First-principles data

Rh₂Cu₃ (I4/mmm, no. 139)
functional: LDA
density of states within about 0.2 eV of the Fermi level: 1.422 states/eV per atom
largest spin moment on one atom: 0.000 μB

AcZn₂PAs₄ (I4̄2m, no. 121)
functional: PET-OMat-S (machine-learned potential)
elastic constant C11: 78.46 GPa
elastic constant C12: 79.30 GPa
elastic constant C13: 40.71 GPa
elastic constant C33: 54.73 GPa
elastic constant C44: 27.23 GPa
highest zone-centre vibration of the computed cell: 377.6 cm⁻¹

Ca₆ZrSe₈ (Fm3̄m, no. 225), (001) in-plane biaxial strain of -2.25%
functional: GGA-PBEsol
energy relative to the unstrained cell: 10.20 meV/atom
mean in-plane stress, positive in tension: -2.918 GPa

ZrAgGa₂ (P4/mmm, no. 123)
functional: TM
density of states within about 0.2 eV of the Fermi level: 0.345 states/eV per atom
mean Fermi velocity: 6.393 10⁵ m/s